When monoclinic GeKLaSe₄ (space group P2₁, #4) is calculated with at 0 K, r²SCAN+rVV10, the largest clamped Pockels coefficient r is 3.77 pm/V, the clamped n³r in the best direction is 52.6 pm/V and the largest clamped n³r over the permittivity along the field is 4.04 pm/V. We ran PBE with spin-orbit coupling, by independent particles and with the shift to HSE06's gap, at long wavelengths on rhombohedral CO₃Pb (space group R3m, #160) (gap: HSE06, wavelength: 589, thickness: 500) and found that its long-wave refractive index by independent particles with spin-orbit coupling is 2.06 and its long-wave birefringence by independent particles with spin-orbit coupling is 0.279. We ran r²SCAN on HfGeTe (space group P4/nmm) and found that its root-mean-square Fermi velocity is 7.82 10⁵ m/s and its ratio of the middle to the lowest plasma frequency is 4.4. When hexagonal NiPdSi (space group P-62m, #189) is calculated with r²SCAN, the density is 8.60 g/cm³, the energy above competing phases is 41 meV/atom, the cohesive energy is 5.08 eV/atom and the states at Fermi level is 0.23 per eV per atom. We ran r²SCAN+rVV10 on NaAuTe (space group P63/mmc) (element: Na) and found that its lowest frequency by r2SCAN with dispersion forces among the optical phonons at the zone's centre and the waves that double the cell is -13 cm⁻¹. When K3WO3(PO4) (space group P3m1) is calculated with r²SCAN, the net magnetic moment is 0.00 μB/atom. When TaO2(ClO2) (space group Cc) is calculated with r²SCAN+rVV10, the static dielectric constant is 28.5. When tetragonal Na₄Te₂₀Tl₁₅ (space group I4, #79) is calculated with r²SCAN+rVV10, the volume is 32.6 Å³/atom. We ran r²SCAN with independent particles and HSE06's gap, where absorption reaches 1 per μm on ZnAl2S4 (space group R-3m) (gap: HSE06, wavelength: 589, thickness: 500) (remark: by direct transitions alone, 1.19 eV above the indirect gap) and found that its photon energy at which absorption reaches 1 per μm is 3.66 eV. We ran PBEsol on triclinic InK₂Li₃O₄ (space group P-1, #2) (temperature: 300) and found that its lattice thermal conductivity in its best direction at 300 K by the Boltzmann equation in PBEsol is 1.65 W/(m K), its mean lattice thermal conductivity with one isotope of each element at 300 K by the Boltzmann equation in PBEsol is 1.33 W/(m K), its share of the heat-carrying phonons' scattering that is by four-phonon collisions at 300 K by the Boltzmann equation in PBEsol is 25 % and its free path beyond which half of the heat is carried at 300 K by the Boltzmann equation in PBEsol is 6.3 nm. We ran r²SCAN+U on the (310) facet of cubic perovskite F₃KNi and found that its surface energy is 0.79 J/m2. When monoclinic O₆Sr₂TiZr (space group P2₁/c, #14) is calculated with r²SCAN (remark: without LO-TO splitting), the highest zone-center phonon frequency is 814 cm-1. We ran r²SCAN+rVV10, calibrated on monoclinic CsF₃H₂Sn (space group C2/m, #12) and found that its isomer shift of ¹¹⁹Sn is 1.09 mm/s. We ran HSE06 on cubic GaMgRhTi (space group F-43m, #216) and found that its theoretical least direct gap is 1.84 eV. When trigonal HNZr₂ (space group P3m1, #156) is calculated with PBEsol, the phonon-limited resistivity at 300 K is 18.4 μΩ cm. When orthorhombic F₅HfK (space group Cmce, #64) is calculated with r²SCAN (remark: without LO-TO splitting), the highest zone-center phonon frequency is 635 cm-1. When hexagonal Mo₄P₃Se (space group P-6m2, #187) is calculated with r²SCAN, the theoretical band gap is 0.00 eV. When rhombohedral BrCl₂Na (space group R-3m, #166) is calculated with r²SCAN, the net magnetic moment is 0.00 μB/atom. When hexagonal H₂LaPd₂ (space group P6/mmm, #191) is calculated with r²SCAN, the mean screening shift of Pd 3d5/2 is 0.72 eV. We ran r²SCAN on Li2PdH3 (space group I4/mmm) and found that its net magnetic moment is 0.00 μB/atom. We ran r²SCAN on cubic Ba₂BiLuO₆ (space group Fm-3m, #225) and found that its bulk modulus is 133 GPa. When tetragonal Sc₂Sn₇ (space group I-4m2, #119) is calculated with r²SCAN, for the best-conducting or the mean polarisation, the energy of the lowest plasmon for the best-conducting or the mean polarisation is 14.98 eV. When monoclinic AuCuH₂S₂ (space group P2/c, #13) is calculated with r²SCAN+D4, the volume is 15.8 Å³/atom. We ran r²SCAN on cubic BeCoIrSi (space group F-43m, #216) and found that its formation energy is -0.60 eV/atom.